Computed values

zinc-blende GaAs, substitutional sulfur on the arsenic site paired with substitutional carbon on the arsenic site (SAs–CAs), charge 0, Cs symmetry, local vibrational mode: the 2nd highest of 3 by RPBE at r2SCAN's lattice => harmonic wavenumber (64-site cell, one k-point) 574 cm-1
β-Si3N4(0001) with 6.0 NH2/nm² and 6.0 NH/nm², band of the wag of NH2 bonded to Hf (mixed with the torsion of NH2 bonded to Hf; one mode per cell) at the reacting site after the step N-HfCl2(NH2)* + NH3 → N-HfCl(NH2)2* + HCl (earlier: HfCl4 binds at N-H and loses Cl as HCl, then NH3 replaces the grafted group's Cl with NH2, releasing HCl), slab model with a cell area of 1.5 nm² by r2SCAN+rVV10 (remark: such values missed their lab check in r2SCAN+rVV10; the product may have lower forms; less sure, as it couples to atoms that were held) => harmonic wavenumber 480 cm-1, harmonic wavenumber with D in place of H 369 cm-1
SiO2(101) (α-cristobalite, 4.9 single silanols/nm²), band of the bend of OH bonded to Si (mixed with the Si-O stretch of OH bonded to Si; motion of the slab's own bonds; the higher in wavenumber of 2 such; 2 modes per cell) at the reacting site before the step O-SiMe3* + Sn(NMe2)4 → O-Sn(NMe2)3* + SiMe3(NMe2) (earlier: SiMe3(NMe2) binds at O-H and loses NMe2 as HNMe2), slab model with a cell area of 1.6 nm² by rev-vdW-DF2 (remark: such values missed their lab check in r2SCAN+rVV10) => harmonic wavenumber (intensity-weighted mean) 960 cm-1
hexagonal La2O3 (P-3m1), Hf on La's site next to Si on La's site, charge +2, at a 4-fold site of O, C1 but nearly Cs symmetry, local vibrational mode: the 4th highest of 4 found about its light atoms by r2SCAN meta-GGA (remark: its lab check passed, but had no case like this) => harmonic wavenumber 773 cm-1, harmonic wavenumber (³⁰Si in place of ²⁸Si at the defect's Si) 767 cm-1
C-type Y2O3, oxygen self-interstitial (O_i), charge +2, C1 symmetry, local vibrational mode: the highest of 2 by r2SCAN meta-GGA (remark: its lab check passed, but had no case like this) => harmonic wavenumber 868 cm-1, harmonic wavenumber (¹⁸O in place of ¹⁶O at the defect's O) 842 cm-1
bare Ir(111), band of the rock of CH3 bonded to N (the 2nd highest in wavenumber of 3 such; one mode per cell) at the reacting site after the step SiMe3* → SiMe2* + Me* (earlier: SiMe3(NMe2) dissociates at its bond to NMe2), 1.0 nm² cell by rev-vdW-DF2 (remark: such values missed their lab check in r2SCAN+rVV10; the product may have lower forms) => harmonic wavenumber 1093 cm-1
ZrHfO4 (Pc, No. 7), substitutional silicon on the hafnium site paired with substitutional aluminum on the hafnium site (SiHf–AlHf), polar orthorhombic phase, Hf and Zr in alternate (001) planes, charge -1, C1 symmetry, local vibrational mode: the 3rd highest of 3 by r2SCAN meta-GGA (remark: its lab check passed, but had no case like this) => harmonic wavenumber 842 cm-1, harmonic wavenumber (³⁰Si in place of ²⁸Si at the defect's Si) 831 cm-1, harmonic wavenumber (¹⁸O in place of ¹⁶O at an O 1.66 Å from the defect's Si) 828 cm-1
4H-SiC (P63mc, No. 186), oxygen interstitial paired with a carbon self-interstitial (O_i–C_i), 4H polytype, charge -2, C1 symmetry, further mode above the host's phonon bands: the only one, largest on a C with 4 Si as neighbours by r2SCAN meta-GGA => harmonic wavenumber 1051 cm-1
uncovered (110) face of molybdenum, band of the antisymmetric Si-C stretch of CH3 bonded to Mo and Si (one mode per cell) at the reacting site after the step SiMe3(NMe2) → SiMe3* + NMe2*, slab model with a cell area of 1.1 nm² by r2SCAN+rVV10 (remark: such values missed their lab check in r2SCAN+rVV10; the product may have lower forms) => harmonic wavenumber 640 cm-1
a-HfO2 terminated by OH at an areal density of 6.7 nm⁻², band of the bend of OH bonded to two Hf (the highest in wavenumber of 4 such; one mode per cell) at the reacting site after the step O-H* + HfCl4 → O-HfCl3* + HCl, slab model with a cell area of 1.2 nm² by DFT (PBEsol) (remark: such values missed their lab check in r2SCAN+rVV10; one small patch, and a learned potential made the glass; the product may have lower forms) => harmonic wavenumber 867 cm-1
cubic Sc2O3, substitutional nitrogen on the oxygen site paired with substitutional fluorine on the oxygen site (NO–FO), charge 0, C1 symmetry, local vibrational mode: the only one, mainly a stretch of Sc-N by HSE06 at r2SCAN's lattice (remark: its lab check passed, but had no case like this; may lie within the host's longitudinal optical band) => harmonic wavenumber 741 cm-1
pristine TiN(100), band of the symmetric C-H stretch of CH3 bonded to Si (3 modes per cell) at the reacting site after the step SiMe3Cl → SiMe3* + Cl*, slab model with a cell area of 1.2 nm² by r2SCAN+rVV10 (remark: such values missed their lab check in r2SCAN+rVV10; the product may have lower forms) => harmonic wavenumber (intensity-weighted mean) 2969 cm-1, anharmonic wavenumber (Morse estimate) 2840 cm-1, harmonic wavenumber with D in place of H 2140 cm-1
pristine AlN(10-10), band of the antisymmetric N-C stretch of CH3 bonded to N (the highest in wavenumber of 3 such; one mode per cell) at the reacting site after the step Hf(NMe2)4 → Hf(NMe2)3* + NMe2*, slab model with a cell area of 0.9 nm² by rev-vdW-DF2 (remark: the product may have lower forms) => harmonic wavenumber 1155 cm-1
clean (100) face of silicon with p(2×2)-ordered buckled dimers, band of the skeletal bend at CH bonded to two C and Hf (the lower in wavenumber of 2 such; 2 modes per cell) at the reacting site after the step HfCp(NMe2)3 → Hf(C5H5)(NMe2)2* + NMe2*, slab model with a cell area of 1.2 nm² by r2SCAN+rVV10 (remark: the product may have lower forms) => harmonic wavenumber (intensity-weighted mean) 624 cm-1, harmonic wavenumber with D in place of H 555 cm-1
Ru(0001), with a quarter layer of O in hcp hollows (2×2), band of the Mo-O stretch of O bonded to Mo and two Ru (one mode per cell) at the reacting site after the step MoO2Cl2 → MoO2Cl* + Cl*, 1.0 nm² cell by rev-vdW-DF2 (remark: such values missed their lab check in r2SCAN+rVV10; the product may have lower forms) => harmonic wavenumber 520 cm-1
bare Au(111), band of the Au-Si stretch of Si bonded to Au and three C (mixed with the skeletal bend at Si bonded to Au and three C; one mode per cell) at the reacting site after the step SiMe3(NMe2) → SiMe3* + NMe2*, 1.2 nm² cell by rev-vdW-DF2 (remark: such values missed their lab check in r2SCAN+rVV10; the real surface's full reconstruction is left out; the product may have lower forms) => harmonic wavenumber 292 cm-1